Computed values

r²SCAN+rVV10 run on bcc W(110) on an AlSb(110) substrate finished: shortest distance across the interface = 2.57 Å, interfacial dipole shift = 0.979 eV
r²SCAN+rVV10 run on P42/mnm MoO2(001) on Fm-3m CaO(100) finished: shortest distance across the interface = 2.12 Å, interfacial dipole shift = 2.23 eV
r²SCAN+rVV10 run on NiTe2(0001) on a MgI2(0001) substrate finished: shortest distance across the interface = 3.87 Å, interfacial dipole shift = 0.224 eV
r²SCAN+rVV10 run on Ti5Si4(001) on an AgInTe2(001) substrate finished: shortest distance across the interface = 2.61 Å, interfacial dipole shift = -1.73 eV
r²SCAN+rVV10 run on Sn(110) on an AlN(0001)B substrate, coincidence cell 3 finished: shortest distance across the interface = 2.20 Å
r²SCAN+rVV10 run on Ti3Al(20-21) on a cubic CuI(110) substrate finished: shortest distance across the interface = 2.36 Å, interfacial dipole shift = -0.0297 eV
r²SCAN+rVV10 run on Ti5Si4(100) on a TiO2(110) [P4_2/mnm] substrate finished: shortest distance across the interface = 1.98 Å, interfacial dipole shift = -1.22 eV
r²SCAN+rVV10 run on Fm-3m TaN(100) on Fm-3m SrSe(100) finished: shortest distance across the interface = 3.03 Å, interfacial dipole shift = 0.677 eV
r²SCAN+rVV10 run on Pt(100) on an In2O3(100) substrate finished: shortest distance across the interface = 1.97 Å
r²SCAN+rVV10 run on Pt(111) on an InN(0001)B substrate, coincidence cell 2 finished: shortest distance across the interface = 2.07 Å, interfacial dipole shift = 0.373 eV
r²SCAN+rVV10 run on FeRh(110) on a SiC(110) [F-43m] substrate finished: shortest distance across the interface = 1.96 Å, interfacial dipole shift = -0.607 eV
r²SCAN+rVV10 run on Fe(111) on a CdBr2(0001) [4H polytype] substrate finished: shortest distance across the interface = 2.55 Å, interfacial dipole shift = -0.155 eV
r²SCAN+rVV10 run on NiB(010) on a ZnSb2O6(100) substrate finished: shortest distance across the interface = 1.37 Å, interfacial dipole shift = -1.26 eV
r²SCAN+rVV10 run on NbAu2(11-20) on a cubic CuI(100) substrate, coincidence cell 2 finished: shortest distance across the interface = 2.53 Å, interfacial dipole shift = -0.184 eV
r²SCAN+rVV10 run on PrB6(111) on a hexagonal Si3N4(10-10) substrate finished: shortest distance across the interface = 1.54 Å, interfacial dipole shift = -1.33 eV
r²SCAN+rVV10 run on Pnma Co2Si(101) on F-43m AlSb(111)B, fit 2 finished: shortest distance across the interface = 2.29 Å, interfacial dipole shift = -0.150 eV